r2SCAN+rVV10 predicts that a surface O atom (bonded to 2 Al, and to W of the adsorbate; 0.2 Å above the adsorbate-free surface's top heavy atom) beside reacted WOCl4 (split into Cl2OW (on Al and O) and 2 × Cl (on Al)) on clean α-Al$_{2}$O$_{3}$(0001) surface (coverage = 0.73/nm2) (remark: other products may be lower) has a shortest O-Al bond distance of 1.85 angstrom, a length of the longest oxygen–aluminum bond of 1.94 angstrom and a substrate–adsorbate bond distance d(O–W) of 2.03 angstrom.